Calculated properties

| compound | symmetry | system | theory | E$_{surf}$ [J m⁻²] |
|---|---|---|---|---|
| europium zinc germanide (Eu$_2$ZnGe$_3$) | P6$_3$/mmc, #194 | (10$\bar{1}$4) surface | r²SCAN | 0.81 |
| thallium bismuth selenide (TlBiSe$_2$) | R$\bar{3}$m, #166 | (10$\bar{1}$7) surface | r²SCAN+rVV10 | 0.39 |
| iron aluminum silicide (Fe$_5$Al$_4$Si) | P4/mmm, #123 | (001) surface | r²SCAN | 2.37 |
| Ru-Ir compound Ru$_4$Ir$_5$ | I4/mmm, #139 | (411) surface | r²SCAN | 3.03 |
| wurtzite HgS | P63mc | (11-20) surface | GGA-PBEsol | 0.20 |
| Sc-Zn-Ga compound Sc$_3$ZnGa$_2$ | P$\bar{3}$m1, #164 | (0001) surface | r²SCAN | 1.44 |
| BaZnPF | P4/nmm, #129 | (102) surface | r²SCAN | 0.52 |
| CrGeSbO6 | P-421m | (110) surface | r²SCAN+U | 1.22 |
| ZrTiAs | I4/mmm | (112) surface | r²SCAN | 1.72 |
| barium molybdenum oxide (Ba$_3$MoO$_6$) | P2$_1$/c, #14 | (11$\bar{3}$) surface | r²SCAN | 0.62 |
| thallium lanthanum selenide (TlLaSe$_2$) | R$\bar{3}$m, #166 | (0001) surface | r²SCAN+rVV10 | 0.31 |
| perovskite NaMgH$_3$ | - | (010) surface | r²SCAN | 0.51 |
| V-Co compound V$_8$Co | I4/mmm, #139 | (101) surface | r²SCAN | 2.74 |
| L10 CrPt | P4/mmm, #123 | (101) surface | r²SCAN | 2.07 |
| Heusler Co$_2$ZrSn | Fm$\bar{3}$m, #225 | (111) surface | r²SCAN | 2.20 |
| calcium cobalt phosphide (CaCo$_5$P$_3$) | Cmcm, #63 | (130) surface | r²SCAN | 1.73 |
| ZrNb7 | R-3m | (01-12) surface | r²SCAN | 2.06 |
| La-Ni-Ga compound LaNi$_4$Ga | P$\bar{6}$m2, #187 | (20$\bar{2}$1) surface, treated as non-magnetic | r²SCAN | 1.60 |
| barium scandium oxide (Ba$_2$ScO$_4$) | I4/mmm, #139 | (211) surface | r²SCAN | 0.63 |
| CuLa3Se7Sn | P63, #173 | (10-12) surface | r²SCAN | 0.55 |
| Ti6O | P-31c | (0001) surface | r²SCAN | 2.13 |
| CaF2-type NiSi$_2$ | - | (331) surface, treated as non-magnetic | r²SCAN | 1.24 |
| Ca2NI | R-3m | (10-17) surface | r²SCAN+rVV10 | 0.52 |
| Li$_2$CaSiO$_4$ | I$\bar{4}$2m, #121 | (100) surface | r²SCAN+rVV10 | 1.35 |
| LiCuO | I4/mmm | (001) surface | r²SCAN | 0.56 |
| Mn-Ir compound MnIr$_2$ | Cmcm, #63 | (001) surface | r²SCAN | 2.05 |
| BI$_3$ | P6$_3$/m, #176 | (21$\bar{3}$1) surface | r²SCAN+rVV10 | 0.14 |
| rubidium barium oxide (Rb$_2$Ba$_2$O$_3$) | C2/m, #12 | (001) surface | r²SCAN | 0.17 |
| β-TiCu$_3$ | - | (021) surface | r²SCAN | 1.83 |
| Ba-Ag-In compound BaAg$_2$In$_5$ | Immm, #71 | (121) surface | r²SCAN | 0.61 |
| Fe-Al compound Fe$_8$Al | I4/mmm, #139 | (101) surface | r²SCAN | 2.34 |
| titanium aluminum silicide (Ti$_2$AlSi$_3$) | Amm2, #38 | (113) surface | r²SCAN | 1.72 |